Calculated properties

polar o-phase (Pca21) ZrO2 (011) film with 6 layers of metal ions and vacuum on both sides, polarization along c, 1 OH⁻ adsorbed on the positive surface and 1 H⁺ on the negative surface per 38 Å² cell; r2SCAN+rVV10 (remark: not checked against measurements); mean d(M–O_2c) at the P⁻ surface: 2.07 Å; average Bader charge of 2-fold cation-coordinated oxygen at the negatively polarized surface: -1.31 e; mean d(M–O_3c) at the P⁻ surface: 2.13 Å; average Bader charge of 3-fold cation-coordinated oxygen at the negatively polarized surface: -1.32 e; mean metal–OH distance for OH bonded to 2 metal atoms at the negative polar face: 2.22 Å; average net Bader charge of 2-fold cation-coordinated OH at the negative polar surface: -0.72 e
freestanding (001)-oriented monoclinic Hf0.5Zr0.5O2 (P21/c) thin film with a thickness of 12 cation layers, clean surfaces, Hf and Zr occupying alternate lattice planes; r2SCAN+rVV10 (remark: not checked against measurements); avg. O bond length (O CN = 2, higher-E_vac side): 2.04 Å; mean net atomic charge from Bader analysis for oxygen bonded to 2 cations at the surface with the higher vacuum energy level: -1.28 e; avg. O bond length (O CN = 3, higher-E_vac side): 2.05 Å; mean net atomic charge from Bader analysis for oxygen bonded to 3 cations at the surface with the higher vacuum energy level: -1.28 e; avg. O bond length (O CN = 4, higher-E_vac side): 2.24 Å; mean net atomic charge from Bader analysis for oxygen bonded to 4 cations at the surface with the higher vacuum energy level: -1.37 e
freestanding (-101)-oriented monoclinic HfO2 (P21/c) thin film with a thickness of 8 cation layers, under -3% biaxial strain, clean surfaces; r2SCAN+rVV10 (remark: not checked against measurements); mean bond length of surface oxygen with 2 cation neighbours: 2.01 Å; average q_Bader of surface O bound to 2 cations: -1.25 e; mean bond length of surface oxygen with 3 cation neighbours: 2.09 Å; average q_Bader of surface O bound to 3 cations: -1.31 e
unsupported (100) slab of rutile TiO2 (space group P42/mnm) containing 6 cation layers, 2 by 2 cell, each surface having taken up 3 H2O for every 54 Å²; r2SCAN+rVV10 (remark: not checked against measurements); mean bond length of surface oxygen with 2 cation neighbours: 1.87 Å; average q_Bader of surface O bound to 2 cations: -1.13 e; mean bond length of surface oxygen with 3 cation neighbours: 1.98 Å; average q_Bader of surface O bound to 3 cations: -1.20 e; mean d(M–H2O) for surface H2O bonded to 1 cation: 2.20 Å; mean QTAIM charge of surface H2O with 1 nearest-neighbour cation: 0.03 e